Relaxed structures from a DFT study of Mo on In's site next to N on O's site in In2O3 (Ia-3)

They can include metastable forms and reference structures, such as a clean host or a free molecule. Learned potentials proposed many of the starting structures, and made any amorphous part.

A periodic cell (In63MoNO95, charge +1, net moment 1 μB), relaxed in r2SCAN:
160
Lattice="-10.1569 0 10.1569 -10.1569 0 -10.1569 0 -10.1569 -10.1569" pbc="T T T"
In -10.499 -10.136 -17.76
O -8.959 -9.033 -16.805
O -11.734 -8.955 -16.35
In -10.156 -7.609 -15.574
In -7.621 -9.814 -15.235
O -13.671 -8.956 -14.114
O -9.043 -8.588 -14.037
O -11.276 -6.646 -14.036
O -6.278 -9.034 -13.669
In -14.893 -10.156 -12.694
In -4.753 -10.147 -12.706
In -12.698 -7.613 -12.692
In -7.624 -7.613 -12.699
In -10.5 -5.076 -12.697
O -11.352 -9.037 -11.728
O -8.959 -6.192 -11.723
O -14.118 -8.586 -11.352
O -6.185 -6.658 -11.361
O -11.281 -3.485 -11.354
O -8.58 -8.959 -11.267
O -3.941 -8.618 -11.325
O -11.727 -6.26 -11.271
In -10.157 -7.616 -10.499
Mo -2.461 -9.841 -10.254
In -12.696 -9.814 -10.157
In -7.613 -5.428 -10.156
In -12.697 -4.719 -10.157
In -15.235 -7.616 -9.814
In -5.072 -7.621 -9.825
In -10.141 -2.541 -9.824
O -11.79 -1.089 -9.11
O -16.819 -8.957 -9.047
O -6.605 -8.964 -9.039
O -11.275 -8.586 -8.96
O -1.149 -8.594 -8.967
O -9.037 -6.652 -8.955
O -13.663 -6.262 -9.041
O -3.513 -6.298 -9.042
O -8.585 -3.886 -9.041
O -14.113 -3.491 -8.961
O -3.77 -9.162 -8.734
O -14.044 -9.039 -8.585
O -16.428 -6.194 -8.587
O -6.269 -6.204 -8.59
O -11.349 -3.905 -8.589
O -8.999 -1.123 -8.594
In -17.765 -7.61 -7.606
In -12.696 -7.615 -7.621
In -7.609 -7.62 -7.614
In -2.54 -7.624 -7.624
In -14.89 -5.075 -7.616
In -9.812 -5.074 -7.619
In -4.738 -5.081 -7.614
In -12.708 -2.527 -7.615
In -7.622 -2.541 -7.615
O -11.353 -6.184 -6.651
O -1.199 -6.198 -6.652
O -14.032 -1.101 -6.652
O -8.951 -9.042 -6.644
O -16.432 -3.961 -6.65
O -6.278 -3.964 -6.648
O -16.349 -8.589 -6.275
O -6.168 -8.599 -6.291
O -3.961 -6.668 -6.287
O -14.117 -6.646 -6.274
O -9.045 -3.507 -6.278
O -11.276 -1.563 -6.305
O -11.727 -8.955 -6.196
O -18.743 -6.273 -6.188
O -8.587 -6.28 -6.192
O -13.666 -3.874 -6.196
O -3.512 -3.886 -6.19
O -6.653 -1.197 -6.196
In -10.156 -7.621 -5.424
In -15.238 -2.536 -5.422
In -5.08 -2.539 -5.417
In -7.612 -9.819 -5.083
In -12.697 -5.421 -5.083
In -2.539 -5.426 -5.08
In -17.772 -4.733 -5.078
In -7.618 -4.736 -5.08
In -12.698 -0.338 -5.071
In -15.242 -7.61 -4.739
In -5.082 -7.619 -4.731
In -10.159 -2.539 -4.742
O -16.806 -6.274 -3.962
O -6.654 -6.279 -3.961
O -11.724 -3.888 -3.967
O -1.571 -3.879 -3.961
O -8.589 -1.198 -3.963
O -13.659 -8.954 -3.946
O -9.065 -8.604 -3.864
O -11.279 -6.669 -3.869
O -16.346 -3.51 -3.881
O -6.193 -3.507 -3.88
O -14.118 -1.57 -3.884
O -3.961 -1.56 -3.854
O -6.289 -9.041 -3.507
O -14.041 -6.191 -3.507
O -3.884 -6.186 -3.508
O -19.116 -3.963 -3.507
O -8.96 -3.967 -3.512
O -11.353 -1.122 -3.518
In -12.723 -7.603 -2.537
In -7.631 -7.618 -2.54
In -15.581 -5.076 -2.538
In -10.496 -5.085 -2.545
In -5.425 -5.076 -2.54
In -17.761 -2.546 -2.542
In -12.697 -2.546 -2.54
In -7.622 -2.542 -2.542
In -2.533 -2.532 -2.546
In -9.814 -0.001 -2.538
O -8.966 -6.197 -1.557
O -14.032 -3.973 -1.565
O -3.888 -3.917 -1.57
O -16.434 -1.109 -1.566
O -6.258 -1.125 -1.566
N -11.515 -9.3 -1.387
O -6.203 -6.653 -1.198
O -11.272 -3.533 -1.198
O -19.178 -1.583 -1.197
O -9.038 -1.572 -1.198
O -8.653 -8.959 -1.108
O -11.722 -6.324 -1.112
O -16.799 -3.885 -1.112
O -6.651 -3.885 -1.118
O -13.664 -1.202 -1.118
O -3.484 -1.122 -1.046
In -10.148 -7.596 -0.3
In -15.234 -2.54 -0.34
In -5.097 -2.544 -0.335
In -7.614 -5.419 0.007
In -12.697 -4.745 0.003
In -17.78 -0.341 0.002
In -7.617 -0.343 0.001
In -10.159 -2.543 0.342
O -8.589 -3.88 1.118
O -11.729 -1.202 1.115
O -9.038 -6.644 1.218
O -14.122 -3.518 1.2
O -16.365 -1.569 1.198
O -6.201 -1.573 1.196
O -11.359 -3.97 1.567
O -8.959 -1.111 1.567
In -9.814 -5.071 2.549
In -12.698 -2.543 2.54
In -7.621 -2.537 2.542
In -15.583 -0.001 2.538
In -10.501 0 2.537
In -5.4 -0.011 2.516
O -14.043 -1.118 3.521
O -9.04 -3.507 3.882
O -11.276 -1.57 3.879
O -6.64 -1.197 3.955
In -12.695 -0.338 5.073
In -10.156 -2.545 5.416
O -8.581 -1.206 6.192
O -11.352 -1.114 6.638
In -9.803 -0.038 7.619
